Simulation summary

We ran LDA on a neutral selenium vacancy defect (site 4 of 7) in Sn2Ge6Se7Te (Pm, No. 6) (32-atom cell, from the pure elements) (remark: doubtful: it includes the strain energy of another functional's geometry) and found that its E_form is 2.58 eV.

When Mg2SnGeO6 (C2/m, No. 12) is calculated with HSE06 (remark: doubtful: two programs disagree under PBEsol), the computed VBM–CBM gap is 4.26 eV.

We ran MACE-MPA-0 (machine-learned potential) on La3Pd2CuAl3 (P-62m, No. 189) and found that its V/N is 22.3 Å³ per atom.

When the (100) facet of LaIr2GaGe (P4/nmm, No. 129) (10.5 Å film) is calculated with rev-vdW-DF2, the mean density of states in a window of roughly ±0.2 eV centred on EF is 0.598 states/eV per atom.

When a neutral gallium vacancy defect (4-fold site) in Ba6Ga5O (R-3c, No. 167) (24-atom cell) is calculated with PBEsol (remark: doubtful: the average over energy may be far from the value at the Fermi level itself, and can even change the other way), the mean density of states in a window of roughly ±0.4 eV centred on EF is 0.619 states/eV per atom.

We ran HSE06 on the (100) facet of YPd2Sn2 (P4/nmm, No. 129) (6.6 Å film) and found that its computed VBM–CBM gap is 0.00 eV.

When KCNSe (P2_1/c, No. 14) is calculated with PBEsol, the V/N is 24.3 Å³ per atom.

When platinum replacing nickel (site 2 of 3) in MnFe5Ni6 (P4/mmm, No. 123) (16.7% Pt) is calculated with r²SCAN, the mean density of states in a window of roughly ±0.4 eV centred on EF is 0.611 states/eV per atom, the spin polarization near EF is -49.09 %, the M_tot per cell is 21.4 μ_B and the highest spin moment of any atom is 3.549 μ_B.

We ran r²SCAN on a neutral Ti vacancy (site 2 of 2) in Ti3Ni4As4 (I-42m) (33-atom cell) and found that its average displacement of first-nearest-neighbor atoms away from the defect site is -0.080 Å and its max. displacement of host atoms is 0.109 Å.

We ran r2SCAN0 on a neutral La vacancy in BaLaNO (Pca21) (32-atom cell) and found that its computed widest DOS gap near the Fermi level EF is 2.314 eV, its computed E_gap (HOMO-LUMO) is 2.314 eV, its M_tot per cell is 3 μ_B and its highest spin moment of any atom is 0.575 μ_B.

We ran r2SCAN+rVV10+SOC on a neutral C vacancy in Nb4GaC2P (P-6m2) (32-atom cell, from the pure elements) (remark: doubtful: it includes the strain energy of another functional's geometry) and found that its E_form is 2.33 eV.

When silicon replacing arsenic (site 1 of 2) in Ga3NPAs (P3m1, No. 156) (1 in 8) is calculated with PBEsol (remark: doubtful: the moment doesn't fit the electron count, so bands are partly filled on this k-mesh), the M_tot per cell is 0.614 μ_B and the highest spin moment of any atom is 0.106 μ_B.

We ran PBEsol on Na substituting for Al (site 1 of 3) in MoAl5 (P6322) (1 in 40) and found that its mean density of states in a window of roughly ±0.4 eV centred on EF is 0.249 states/eV per atom.

When Cr substituting for Pt in ZrPtSe2Te2 (P-3m1) (1 in 4) is calculated with r²SCAN, the mean density of states in a window of roughly ±0.4 eV centred on EF is 0.288 states/eV per atom, the spin polarization near EF is 7.40 %, the M_tot per cell is 2.705 μ_B and the highest spin moment of any atom is 3.075 μ_B.

We ran HISS on F substituting for O (site 5 of 6) in K2Cu3Se4O12 (P-1) (1 in 24) and found that its computed E_gap (HOMO-LUMO) is 1.278 eV, its M_tot per cell is 5 μ_B and its highest spin moment of any atom is 0.816 μ_B.

When Hf3Pt2NiAl3 (P-62m, No. 189) is calculated with r²SCAN, the V/N is 16.8 Å³ per atom.